Ga<sub>3</sub>B<sub>3</sub>As<sub>4</sub>P<sub>2</sub> in #156 was studied in SevenNet-l3i5 (machine-learned potential), where its polycrystalline shear modulus in the Voigt-Reuss-Hill approximation equals 38.11 GPa, its VRH-averaged elastic modulus E equals 99.17 GPa, its elastic stiffness coefficient c<sub>11</sub> equals 128.9 GPa, its elastic stiffness coefficient c<sub>12</sub> equals 56.06 GPa, its elastic stiffness coefficient c<sub>13</sub> equals 50.55 GPa and its elastic stiffness coefficient c<sub>33</sub> equals 182.7 GPa.
CoPdNi6 in P-6m2 was studied in PET-OMat-S (machine-learned potential), where its polycrystalline shear modulus in the Voigt-Reuss-Hill approximation equals 73.25 GPa, its VRH-averaged elastic modulus E equals 195.2 GPa, its elastic stiffness coefficient c<sub>11</sub> equals 308.4 GPa, its elastic stiffness coefficient c<sub>12</sub> equals 146.2 GPa, its elastic stiffness coefficient c<sub>13</sub> equals 125.8 GPa and its elastic stiffness coefficient c<sub>33</sub> equals 336.3 GPa.
MnGe<sub>3</sub>SSe<sub>3</sub> in #8 was studied in PET-OMat-S (machine-learned potential) (remark: not the ground state), where its polycrystalline shear modulus in the Voigt-Reuss-Hill approximation equals 10.37 GPa, its VRH-averaged elastic modulus E equals 28.38 GPa, its polycrystalline Poisson's ratio ν (Hill average) equals 0.368, its aggregate compressional wave velocity V<sub>P</sub> equals 3.135 km s⁻¹, its polycrystalline shear wave velocity equals 1.432 km s⁻¹ and its θ<sub>D</sub> from elastic constants equals 170.9 K.
B<sub>2</sub>Al<sub>2</sub>NP<sub>3</sub> in #156 was studied in SevenNet-0 (machine-learned potential), where its polycrystalline shear modulus in the Voigt-Reuss-Hill approximation equals 38.02 GPa, its VRH-averaged elastic modulus E equals 101.7 GPa, its elastic stiffness coefficient c<sub>11</sub> equals 136.8 GPa, its elastic stiffness coefficient c<sub>12</sub> equals 62.28 GPa, its elastic stiffness coefficient c<sub>13</sub> equals 89.00 GPa and its elastic stiffness coefficient c<sub>33</sub> equals 231.7 GPa.
Within MACE-MPA-0 (machine-learned potential), AgPd in #11 is found to have a polycrystalline shear modulus in the Voigt-Reuss-Hill approximation of 38.17 GPa, a VRH-averaged elastic modulus E of 102.3 GPa, a polycrystalline Poisson's ratio ν (Hill average) of 0.340, an aggregate compressional wave velocity V<sub>P</sub> of 3.849 km s⁻¹, a polycrystalline shear wave velocity of 1.896 km s⁻¹ and a θ<sub>D</sub> from elastic constants of 247.7 K.
AlGa<sub>5</sub>P<sub>4</sub>Sb<sub>2</sub> in #25 was studied in PET-OMat-S (machine-learned potential), where its polycrystalline shear modulus in the Voigt-Reuss-Hill approximation equals 39.47 GPa, its VRH-averaged elastic modulus E equals 97.74 GPa, its polycrystalline Poisson's ratio ν (Hill average) equals 0.238, its Vickers hardness predicted by an empirical model equals 5.960 GPa, its aggregate compressional wave velocity V<sub>P</sub> equals 5.136 km s⁻¹ and its polycrystalline shear wave velocity equals 3.011 km s⁻¹.
Within PET-MAD-S 1.6 (machine-learned potential), HfSiS in #129 is found to have a polycrystalline shear modulus in the Voigt-Reuss-Hill approximation of 90.10 GPa, a VRH-averaged elastic modulus E of 221.3 GPa, an elastic stiffness coefficient c<sub>11</sub> of 247.9 GPa, an elastic stiffness coefficient c<sub>12</sub> of 89.91 GPa, an elastic stiffness coefficient c<sub>13</sub> of 84.02 GPa and an elastic stiffness coefficient c<sub>33</sub> of 212.4 GPa.
Zn<sub>2</sub>CdCaO<sub>4</sub> in #156 was studied in MACE-MPA-0 (machine-learned potential), where its polycrystalline shear modulus in the Voigt-Reuss-Hill approximation equals 20.16 GPa, its VRH-averaged elastic modulus E equals 56.58 GPa, its elastic stiffness coefficient c<sub>11</sub> equals 132.4 GPa, its elastic stiffness coefficient c<sub>12</sub> equals 78.97 GPa, its elastic stiffness coefficient c<sub>13</sub> equals 79.39 GPa and its elastic stiffness coefficient c<sub>33</sub> equals 136.6 GPa.
Within PET-OMAD-S (machine-learned potential), YMg<sub>4</sub>Se<sub>5</sub> in #139 is found to have a polycrystalline shear modulus in the Voigt-Reuss-Hill approximation of 37.20 GPa, a VRH-averaged elastic modulus E of 92.60 GPa, an elastic stiffness coefficient c<sub>11</sub> of 114.3 GPa, an elastic stiffness coefficient c<sub>12</sub> of 48.12 GPa, an elastic stiffness coefficient c<sub>13</sub> of 26.85 GPa and an elastic stiffness coefficient c<sub>33</sub> of 113.2 GPa.
AlCoNbLi in #216 was studied in PET-OMat-S (machine-learned potential), where its polycrystalline shear modulus in the Voigt-Reuss-Hill approximation equals 88.38 GPa, its VRH-averaged elastic modulus E equals 219.1 GPa, its elastic stiffness coefficient c<sub>11</sub> equals 242.6 GPa, its elastic stiffness coefficient c<sub>12</sub> equals 89.14 GPa, its elastic stiffness coefficient c<sub>44</sub> equals 97.11 GPa and its polycrystalline Poisson's ratio ν (Hill average) equals 0.240.
Within PET-OMat-S (machine-learned potential), MnFe3Ga4 in R3 is found to have a polycrystalline shear modulus in the Voigt-Reuss-Hill approximation of 33.74 GPa, a VRH-averaged elastic modulus E of 92.11 GPa, an elastic stiffness coefficient c<sub>11</sub> of 169.2 GPa, an elastic stiffness coefficient c<sub>12</sub> of 103.6 GPa, an elastic stiffness coefficient c<sub>13</sub> of 79.71 GPa and an elastic stiffness coefficient c<sub>33</sub> of 161.8 GPa.
Al<sub>5</sub>SeP<sub>4</sub> in #166 was studied in PET-MAD-S 1.6 (machine-learned potential), where its polycrystalline shear modulus in the Voigt-Reuss-Hill approximation equals 58.37 GPa, its VRH-averaged elastic modulus E equals 146.6 GPa, its elastic stiffness coefficient c<sub>11</sub> equals 187.5 GPa, its elastic stiffness coefficient c<sub>12</sub> equals 61.16 GPa, its elastic stiffness coefficient c<sub>13</sub> equals 53.59 GPa and its elastic stiffness coefficient c<sub>33</sub> equals 187.6 GPa.